First-principles data

| Crystal | Symmetry | Case | Functional | Remark | Result |
|---|---|---|---|---|---|
| Pt9CdIn2 | P-3m1 | - | r2SCAN | - | lowest zone-centre optic mode frequency (negative when imaginary) 61.87 cm-1 |
| LaZrAs | P4/nmm | - | PET-MAD-S 1.6 (machine-learned potential) | - | lowest zone-centre optic mode frequency (negative when imaginary) 77.48 cm-1 |
| Fr2BaSrF6 | Fm-3m | -1% biaxial strain in the (111) plane | HSE06 | - | lowest zone-centre optic mode frequency (negative when imaginary) -64.99 cm-1 |
| Ti2PtAu | P4/mmm | - | MACE-MPA-0 (machine-learned potential) | - | lowest zone-centre optic mode frequency (negative when imaginary) 56.70 cm-1 |
| Cu2ZnBr4 | P-42m | at p = 1.5 GPa | AM05 | - | lowest zone-centre optic mode frequency (negative when imaginary) 41.14 cm-1 |
| Mn2CdZnO4 | I-42m | - | PET-OMat-S (machine-learned potential) | not the ground state | lowest zone-centre optic mode frequency (negative when imaginary) 105.7 cm-1 |
| FeNi2HgN | P4/mmm | - | r2SCAN | - | lowest zone-centre optic mode frequency (negative when imaginary) 125.3 cm-1 |
| LiVCoAl | F-43m | (001) plane strained biaxially by +1.2% | PET-OMat-S (machine-learned potential) | - | lowest zone-centre optic mode frequency (negative when imaginary) 221.1 cm-1 |
| Mg5ZnO6 | P-3m1 | (0001) plane strained biaxially by +0.75% | PBEsol | - | lowest zone-centre optic mode frequency (negative when imaginary) 100.2 cm-1; κl,avg (300 K) 12.79 W/(m K); κph(300 K) perpendicular to the c axis 15.35 W/(m K); c-axis component of the lattice thermal conductivity tensor at 300 K 7.671 W/(m K); mean phonon thermal conductivity κph at 300 K, excluding phonon-isotope scattering 13.39 W/(m K) |
| ordered Mg0.5Zn0.5Lu | P4/mmm | - | vdW-DF2 | - | lowest zone-centre optic mode frequency (negative when imaginary) 68.86 cm-1 |
| RuCo2Ni2 | R-3m | +1.6% biaxial strain in the (0001) plane | MACE-MPA-0 (machine-learned potential) | - | lowest zone-centre optic mode frequency (negative when imaginary) 79.38 cm-1 |
| BaMgAsBr | P4/nmm | biaxially strained by +2% in the (110) plane, cell otherwise fixed | PBEsol | - | lowest zone-centre optic mode frequency (negative when imaginary) 34.31 cm-1; average electronic part of the relative permittivity 7.282; isotropically averaged refractive index n(λ → ∞) 2.699 |
| PSF3 | Pmn2_1 | at p = 0.5 GPa | HSE06+D3 | - | lowest zone-centre optic mode frequency (negative when imaginary) 44.41 cm-1 |
| Ta3W2Co | P4/mmm | - | SevenNet-l3i5 (machine-learned potential) | - | lowest zone-centre optic mode frequency (negative when imaginary) 57.33 cm-1 |
| CuO | P4_2/mmc | biaxially strained by +4.5% in the (100) plane, cell otherwise fixed | vdW-DF-cx | - | lowest zone-centre optic mode frequency (negative when imaginary) 149.0 cm-1 |
| LaRhGe | P4/nmm | - | PET-OMat-S (machine-learned potential) | - | lowest zone-centre optic mode frequency (negative when imaginary) 92.02 cm-1 |